Simulation summary

compound & space group & theory & E$_{form}$ [eV/atom] \\
\hline
MgBe$_{2}$ZnSe$_{4}$ & P$\bar{4}$2m & PET-OMat-S (machine-learned potential) & -0.8 \\